Calculated properties

silicon carbide (space group #216), Mg_Si substitutional defect at a 90° Shockley partial with Si core, Burgers vector 1/6⟨112⟩, line along ⟨110⟩, glide plane (111), core structure: glide set, with the double-period reconstruction, one defect per 12.3 Å of line
functional: DFT-r2SCAN
remark: not checked against measurements
transition level above the bulk valence band (+1/0, at the core): 0.66 eV
transition level above the bulk valence band (0/-2, at the core): 1.57 eV
transition level above the bulk valence band (+1/0, in the bulk): 0.21 eV
transition level above the bulk valence band (0/-1, in the bulk): 0.53 eV
transition level above the bulk valence band (-1/-2, in the bulk): 1.00 eV

GaN (space group P63mc), Cr on Ga's site at the perfect basal screw dislocation, Burgers vector 1/3⟨11-20⟩, line along ⟨11-20⟩, core structure: shuffle set, in the middle of a six-membered ring, one defect per 12.7 Å of line
functional: DFT-r2SCAN
remark: not checked against measurements
transition level above the bulk valence band (+1/0, at the core): 1.06 eV
transition level above the bulk valence band (+1/0, in the bulk): 1.82 eV

carbon (space group #227), C-site W impurity at the 90-degree Shockley partial dislocation, Burgers vector 1/6⟨112⟩, line along ⟨110⟩, glide plane (111), core structure: glide set, with the double-period reconstruction, one defect per 10.1 Å of line
functional: DFT-r2SCAN
remark: not checked against measurements
transition level above the bulk valence band (+1/0, at the core): 0.46 eV
transition level above the bulk valence band (0/-1, at the core): 3.28 eV
transition level above the bulk valence band (-1/-2, at the core): 3.43 eV
transition level above the bulk valence band (+1/0, in the bulk): 0.77 eV
transition level above the bulk valence band (0/-1, in the bulk): 3.72 eV

boron arsenide (space group #216), substitutional Ge on the As site at the B-core 90° Shockley partial, Burgers vector 1/6⟨112⟩, line along ⟨110⟩, glide plane (111), core structure: glide set, with the double-period reconstruction, one defect per 13.5 Å of line
functional: HSE06 on r2SCAN geometries
remark: not checked against measurements; includes the potential of a charged line, which depends on the cell
transition level above the bulk valence band (0/-1, at the core): 0.26 eV

silicon (space group #227), substitutional Ga on the Si site at the core of a vacancy-type Frank partial, Burgers vector 1/3⟨111⟩, line along ⟨110⟩, fault plane (111), core structure: 5/7 ring, with every atom fourfold, one defect per 15.4 Å of line
functional: DFT-r2SCAN
remark: not checked against measurements
transition level above the bulk valence band (+1/0, at the core): 0.25 eV
transition level above the bulk valence band (0/-1, at the core): 0.37 eV